DFT results

Compound, Symmetry, Case, Functional, Remark, Result, lab value
AlB2-type HfB2, -, -, WC, -, density of states within about 0.2 eV of the Fermi energy 0.094 states/eV per atom, -
Cu2CoIrS4, "Pm, #6", -, r2SCAN+rVV10, -, V/N 17 Å^3/atom, -
RhNi2Sn, P4/mmm, -, r2SCAN meta-GGA, -, formation energy from the elements -0.2 eV/atom, -
RbCsAg3AuP2, "Cm, #8", -, optB86b-vdW, -, V/N 32 Å^3/atom, -
Ga2In2As2PSb, "P2, #3", -, HSE06 hybrid DFT, -, me* 0.04 m0, -
ScTa3Nb4, "P4/mmm, #123", -, PET-OMat-S (machine-learned potential), -, lowest zone-center optical phonon frequency (negative if imaginary) 73.37 cm⁻¹, -
Pb6S2TeSe3, "Amm2, #38", -, r2SCAN meta-GGA, -, hole effective mass mh* harmonically averaged over directions 0.199 m0, -
Ba4Si3O10, "I4/mmm, #139", -, GW (G0W0 from PBEsol), -, calculated bandgap 4.0 eV, -
KCdPO4, "I-4, #82", -, DFT (PBEsol), -, me* 0.56 m0, -
SnCl2, "C2/m, #12", "biaxially strained by +2.4% in the (100) plane, cell otherwise fixed", DD-RSH-CAM, -, calculated direct band gap 4.000 eV, unstrained SnCl2 (Pnma): band gap = 3.9 eV
Mg2Cd2HgTe5, "R3m, #160", -1.2% isotropic strain within the (0001) plane, DFT (PBEsol), without LO-TO splitting, highest phonon wavenumber at q = 0 (without LO–TO splitting) 274 cm⁻¹, -
Ta3W5, "Cmmm, #65", -, DFT (PBEsol), -, bulk modulus K 279 GPa, -
Ge3SeTe2, "C2/c, #15", -, PET-OMat-S (machine-learned potential), without LO-TO splitting, highest phonon wavenumber at q = 0 (without LO–TO splitting) 160 cm⁻¹, -
ZrNb2WS8, "P3m1, #156", -, rVV10, -, bulk modulus K 51 GPa, -
WMoSi2, P21/m, -, DFT (PBEsol), -, formation energy from the elements -0.3 eV/atom, -
Ta3Mo2, I4/mmm, -, PBEsol+DMFT, -, largest long-lived d-shell local moment in the paramagnetic state 0.067 μ_B; largest instantaneous d-shell magnetic moment 1.718 μ_B; quasiparticle mass enhancement 1/Z 1.052, -
GaAl2As3, "I-4m2, #119", at a pressure of 1 GPa, DFT-LDA, -, V/N 22 Å^3/atom, -
2H-Si0.5Ge0.5, -, -, PBEsol on HSE06 bands + spin-orbit coupling, "doubtful: the k-mesh, or the interpolation on it, may be too coarse", "hole mobility at 300 K averaged over x, y and z 5395 cm²/Vs; hole mobility perpendicular to the c axis at 300 K 6957 cm²/Vs; hole mobility parallel to c at T = 300 K 2273 cm²/Vs", -
In2Ga2P3As, "P3m1, #156", -, HSE03, -, calculated direct band gap 1.030 eV, -
CaPdN, "P4/mmm, #123", -, DFT (PBEsol), -, basal-plane ρλ 66.05 10⁻¹⁶ Ω m²; ρλ product along [001] 4.294 10⁻¹⁶ Ω m², -
Sn7C, "Pmm2, #25", uniaxial [001] strain of +1.5%, HSE06 hybrid DFT, -, V/N 29 Å^3/atom, -
Ti3VIn2, "P4/mmm, #123", at a pressure of 10 GPa, r2SCAN meta-GGA, -, lowest zone-center optical phonon frequency (negative if imaginary) 100.4 cm⁻¹, -
Na2MgGeTe4, I-42m, -, DFT (PBEsol), without LO-TO splitting, highest phonon wavenumber at q = 0 (without LO–TO splitting) 262 cm⁻¹, -
BaLaCu4, "P6/mmm, #191", using the BaLaZn4 cell parameters, r2SCAN meta-GGA, without LO-TO splitting, highest phonon wavenumber at q = 0 (without LO–TO splitting) 118 cm⁻¹, -